## Nb2PtPd9 in P4/mmm, no. 123, neutral V_Pd center (site 3 of 4), 24-atom host supercell, chemical potentials taken from the elemental phases
r2SCAN+SOC results
remark: doubtful: it includes the strain energy of another functional's geometry
E_f: 2.04 eV

## titanium disulfide (TiS2) in I41/amd, no. 141, Te_Ti center, substitution level 1/8
HSE06 results
remark: doubtful: it includes the strain energy of another functional's geometry
substitution energy: 4.79 eV

## CuNiAl12 in R-3, no. 148
PET-OMat-S (machine-learned potential) results
Hill-averaged shear modulus G_H: 27.67 GPa
E_Hill: 75.35 GPa
elastic stiffness coefficient c11: 123.6 GPa
elastic stiffness coefficient c12: 74.75 GPa
elastic stiffness coefficient c13: 73.40 GPa
elastic stiffness coefficient c33: 125.4 GPa

## LaSc2In3 in P4/mmm, no. 123, Mn_Sc center, substitution level 1/8
PET-OMat-S (machine-learned potential) results
substitution energy: 1.30 eV

## MnFe2Ni3(010) slab in Amm2, no. 38, d_slab = 3.4 Å
LDA results
work function: 4.37 eV

## SiSSe in P-1, no. 2, Cl_S center, substitution level 1/12
LDA results
remark: doubtful: it includes the strain energy of another functional's geometry
substitution energy: 0.82 eV

## Zr2TiCu(110) slab in P4/mmm, no. 123, d_slab = 4.3 Å
HSE06 results
remark: doubtful: it includes the strain energy of another functional's geometry
γ_surf: 1.56 J m⁻²

## hafnium pyrovanadate (HfV2O7) in Pa-3, no. 205, Ir_V center, substitution level 1/8
r2SCAN results
remark: doubtful
calculated largest E_g near the Fermi energy: 1.007 eV

## tricobalt boride (Co3B) in Pnma, no. 62, (100) slab, d_slab = 5.1 Å
PBEsol results
DOS within ~0.2 eV of E_F: 1.037 states/eV per atom
spin polarisation in the vicinity of the Fermi level: -60.65 %
maximum local spin moment: 1.602 Bohr magnetons

## Hf3Zr3Zn2O2 in Cm
vdW-DF3-opt2 results
DOS within ~0.4 eV of E_F: 0.672 states/eV per atom
enthalpy of mixing ΔH_mix from the Cmcm end members Zr3ZnO and Hf3ZnO: 0.736 meV atom⁻¹

## LuGaB2O5N in P1, no. 1, dopants on nearby sites
r2SCAN results
M_tot per cell: 2 Bohr magnetons
maximum local spin moment: 0.570 Bohr magnetons
pair binding energy (negative = bound): -0.194 eV

## KRbGeI4 in Cmcm
PET-MAD-S 1.6+D3(BJ) (machine-learned potential) results
bulk modulus K: 15 GPa

## Ti3Ge in Cmcm, no. 63
LDA results
bulk modulus K: 142 GPa

## MgPb2I6 in C2/m, no. 12
SCAN+rVV10 results
remark: doubtful: it includes the strain energy of another functional's geometry
formation energy from the elements: -1.06 eV atom⁻¹

## La2RuFeSi4(010) slab in Amm2, no. 38, d_slab = 10.5 Å
HSE06 results
remark: doubtful
work function: 3.64 eV

## Pd4Te5S3 in P3m1
r2SCAN+rVV10 results
DOS within ~0.4 eV of E_F: 0.427 states/eV per atom